manganese titanium oxide (Mn2TiO6) [P4_2/mnm, tetragonal] was studied in HSE06, where its net magnetic moment μ equals 0.00 Bohr magnetons per atom.